Calculated properties

| Crystal | System | Method | Remark | Result |
|---|---|---|---|---|
| Cl impurity at the bcc Mo Σ9 (114)[1-10] symmetric tilt GB | interstitial, 4.75 solute atoms per nm² | LAK + Landauer transport | the same calculation in r2SCAN missed its lab check on pure metals' clean boundaries; the solute changed the boundary's structure | increase in resistance-area product over the clean boundary 0.255 fΩ m²; ASR (area-specific resistance) 1.21 fΩ m²; mean electron reflection probability 58.9 %; ballistic Landauer conductance per unit area 0.4867 ×10¹⁵ S/m² |
| Cl at the Σ3(111)[1-10] coherent twin boundary in fcc Ir | substituting for Ir, 1.3 solute atoms per nm² | PBEsol + Landauer transport | the same calculation in r2SCAN missed its lab check on pure metals' clean boundaries; may not be converged | increase in resistance-area product over the clean boundary 0.102 fΩ m²; ASR (area-specific resistance) 0.198 fΩ m²; mean electron reflection probability 27.5 %; ballistic Landauer conductance per unit area 1.388 ×10¹⁵ S/m² |
| Mn substituting for Al at the (112)[1-10] symmetric tilt grain boundary in θ-CuAl2 | 1.21 solute atoms per nm² | r2SCAN + Landauer transport | this method missed its lab check on pure metals' clean boundaries; may include another fault beside the boundary; a lower structure may exist; what a magnetic solute adds depends strongly on the functional; may not be converged | increase in resistance-area product over the clean boundary 0.081 fΩ m²; ASR (area-specific resistance) 0.669 fΩ m²; mean electron reflection probability 40.0 %; ballistic Landauer conductance per unit area 0.5973 ×10¹⁵ S/m² |
| Si_Ni defect at the Σ9 (221)[1-10] symmetric tilt GB in CsCl-type NiAl | 1.35 solute atoms per nm² | PBEsol + Landauer transport | the same calculation in r2SCAN missed its lab check on pure metals' clean boundaries; a lower structure may exist; may not be converged | increase in resistance-area product over the clean boundary -0.070 fΩ m²; ASR (area-specific resistance) 0.988 fΩ m²; mean electron reflection probability 51.2 %; ballistic Landauer conductance per unit area 0.5187 ×10¹⁵ S/m² |
| Σ75 52.2° asymmetric (3 -4 0)/(2 -11 10) GB in fcc Cu with segregated F | lowest arrangement found, 2.09 solute atoms per nm² | r2SCAN + Landauer transport | this method missed its lab check on pure metals' clean boundaries; includes any change in the boundary's own structure | increase in resistance-area product over the clean boundary 0.14 fΩ m² |
| Si at the symmetric Σ9 (221)[1-10] tilt GB in Rh (fcc) | substituting for Rh, 1.15 solute atoms per nm² | LAK + Landauer transport | the same calculation in r2SCAN missed its lab check on pure metals' clean boundaries; may not be converged | increase in resistance-area product over the clean boundary 0.037 fΩ m²; ASR (area-specific resistance) 0.434 fΩ m²; mean electron reflection probability 49.7 %; ballistic Landauer conductance per unit area 1.144 ×10¹⁵ S/m² |
| O solute at the Σ7(0001) twist GB in hcp Ru | interstitial, 2.26 solute atoms per nm² | r2SCAN + Landauer transport | this method missed its lab check on pure metals' clean boundaries; the solute changed the boundary's structure; may not be converged | increase in resistance-area product over the clean boundary -0.028 fΩ m²; ASR (area-specific resistance) 0.599 fΩ m²; mean electron reflection probability 50.2 %; ballistic Landauer conductance per unit area 0.8390 ×10¹⁵ S/m² |
| Σ11 (113)[1-10] symmetric tilt grain boundary of CaF2-structured CoSi2 with substitutional Co on Si sites | 2.13 solute atoms per nm² | LDA + Landauer transport | the same calculation in r2SCAN missed its lab check on pure metals' clean boundaries; what a magnetic solute adds depends strongly on the functional; the functionals differ on the solute's moment; may not be converged; its magnetic state is unsure | increase in resistance-area product over the clean boundary -0.37 fΩ m²; ASR (area-specific resistance) 1.49 fΩ m²; mean electron reflection probability 54.7 %; ballistic Landauer conductance per unit area 0.3680 ×10¹⁵ S/m² |
| substitutional Co on Al sites at the Σ3 (111)[1-10] STGB in CsCl-structured RuAl | 1.62 solute atoms per nm² | PBEsol + Landauer transport | the same calculation in r2SCAN missed its lab check on pure metals' clean boundaries; what a magnetic solute adds depends strongly on the functional; may not be converged | increase in resistance-area product over the clean boundary 0.27 fΩ m²; ASR (area-specific resistance) 1.76 fΩ m²; mean electron reflection probability 70.9 %; ballistic Landauer conductance per unit area 0.4021 ×10¹⁵ S/m² |
| Ni substituting for Si at the (110) twin boundary in MnP-type NiSi | 1.47 solute atoms per nm² | LAK + Landauer transport | the same calculation in r2SCAN missed its lab check on pure metals' clean boundaries; may not be converged | increase in resistance-area product over the clean boundary 0.15 fΩ m²; ASR (area-specific resistance) 1.34 fΩ m²; mean electron reflection probability 44.5 %; ballistic Landauer conductance per unit area 0.3327 ×10¹⁵ S/m² |
| Σ5 (310) symmetric tilt grain boundary about the [001] axis in L12 Al3Sc, with Al substituting for Sc | 0.95 solute atoms per nm² | LAK + Landauer transport | the same calculation in r2SCAN missed its lab check on pure metals' clean boundaries; may not be converged | increase in resistance-area product over the clean boundary -0.080 fΩ m²; ASR (area-specific resistance) 1.73 fΩ m²; mean electron reflection probability 50.0 %; ballistic Landauer conductance per unit area 0.2887 ×10¹⁵ S/m² |
| W substituting for Mo at the (112)[1-10] symmetric tilt grain boundary in C11b MoSi2 | 1.22 solute atoms per nm² | PBEsol + Landauer transport | the same calculation in r2SCAN missed its lab check on pure metals' clean boundaries; the solute hardly binds there; the solute's site lies off the boundary plane; may not be converged; sensitive to the cell, as the crystal has few channels | increase in resistance-area product over the clean boundary -0.1 fΩ m²; ASR (area-specific resistance) 13.6 fΩ m²; mean electron reflection probability 66.2 %; ballistic Landauer conductance per unit area 0.04876 ×10¹⁵ S/m² |